Simulation summary

Within rev-vdW-DF2, Ta(CH3)2Cl2* on the N-terminated ε-TaN(10-11) surface (remark: some starts fell apart, so it may be short-lived) is found to have a nearest surface N distance from adsorbate Ta of 1.97 Å, a d_min(Ta_ads-Ta_surf) of 2.90 Å, a nearest surface Ta distance from adsorbate C of 2.56 Å, a nearest surface Ta distance from adsorbate H of 2.19 Å, a nearest surface Ta distance from adsorbate Cl of 2.47 Å and a maximum Ta-C bond length within the adsorbate of 2.24 Å.